Simulation summary

Task: estimate the r2SCAN meta-GGA result for calcite-type InBO₃.
Answer: ρ 5.50 g cm⁻³, decomposition energy ΔE_d (compound minus competing phases) -90 meV atom⁻¹ and cohesive energy 5.71 eV per atom

Task: estimate the r²SCAN+U result for CrUO₄ in Pbcn.
Answer: ρ 8.00 g cm⁻³ and decomposition energy ΔE_d (compound minus competing phases) -31 meV atom⁻¹

Task: estimate the r2SCAN meta-GGA result for PrAuSn in P6₃mc.
Answer: ρ 9.92 g cm⁻³, decomposition energy ΔE_d (compound minus competing phases) 14 meV atom⁻¹ and D(E_F) 0.15 per eV per atom

Q: What does r2SCAN meta-GGA give for Hf₆ON in R3̄?
A: The ρ is 13.25 g cm⁻³, the decomposition energy ΔE_d (compound minus competing phases) is 4 meV atom⁻¹, the cohesive energy is 6.98 eV per atom and the D(E_F) is 0.36 per eV per atom.

Task: estimate the r2SCAN meta-GGA result for MgAl2SiN4 in I-42m.
Answer: ρ 3.21 g cm⁻³, decomposition energy ΔE_d (compound minus competing phases) 43 meV atom⁻¹ and cohesive energy 5.55 eV per atom

As measured, Nb3Ir (Pm-3n) has a density of 11.52 g/cm³.
Q: What does r2SCAN meta-GGA give for Nb3Ir in Pm-3n?
A: The ρ is 11.46 g cm⁻³, the decomposition energy ΔE_d (compound minus competing phases) is -115 meV atom⁻¹, the cohesive energy is 7.09 eV per atom and the D(E_F) is 0.54 per eV per atom.

Task: estimate the r²SCAN+rVV10 result for NaSn₃Se₄ in Cmmm.
Answer: ρ 5.66 g cm⁻³, cohesive energy 3.41 eV per atom and D(E_F) 0.49 per eV per atom

Q: What does r2SCAN meta-GGA give for Hf₄PdC₃ in R3̄m?
A: The ρ is 12.60 g cm⁻³, the decomposition energy ΔE_d (compound minus competing phases) is 57 meV atom⁻¹, the cohesive energy is 7.54 eV per atom and the D(E_F) is 0.37 per eV per atom.